Computed values

compound	space group	theory	result
MnBPO4(OH)2	P3221, trigonal	r²SCAN+U	average partial charge on manganese by Bader partitioning 1.62 e; average partial charge on hydrogen by Bader partitioning 0.63 e; average partial charge on boron by Bader partitioning 2.45 e; average partial charge on phosphorus by Bader partitioning 3.89 e; average partial charge on oxygen by Bader partitioning -1.54 e
C9H10N4O4	P-1, triclinic	r²SCAN+rVV10	C44 6.6 GPa; C55 14.4 GPa; C66 7.4 GPa; C14 1.3 GPa; C15 2.6 GPa; C16 5.3 GPa
Sc4Pt5	P63/mcm, hexagonal	r²SCAN	width of the hyperbolic frequency range 0.00 eV; mean imaginary dielectric constant ε₂ due to interband transitions at wavelengths of 800 to 2500 nm 44
MgMn2S4	I41/amd, tetragonal	r²SCAN	electronic DOS at the Fermi energy 0.27 per eV per atom
FrV2SbO8	P-3	r²SCAN	electron mass m* in the basal (ab) plane 2.5 m0; c-axis electron effective mass 39 m0
beta-Tl2UO2(TeO3)2	-	r²SCAN+rVV10	average partial charge on thallium by Bader partitioning 0.80 e; average partial charge on uranium by Bader partitioning 3.05 e; average partial charge on tellurium by Bader partitioning 2.34 e; average partial charge on oxygen by Bader partitioning -1.17 e
Ca3Pd8Au	R3m	r²SCAN	mean Bader basin volume V_Bader of Ca 13.1 Å^3; mean Bader basin volume V_Bader of Pd 19.5 Å^3; mean Bader basin volume V_Bader of Au 23.1 Å^3
C16H15N3OS	P-1, triclinic	r²SCAN+rVV10	zz component of the O electric-field-gradient tensor in its principal axis system 17.9 ×10²¹ V/m²; O-site field-gradient asymmetry parameter 0.79; magnitude of CQ(O) 11.1 MHz; highest ν_NQR(O) 3.04 MHz; zz component of the S electric-field-gradient tensor in its principal axis system 22.2 ×10²¹ V/m²; S-site field-gradient asymmetry parameter 0.40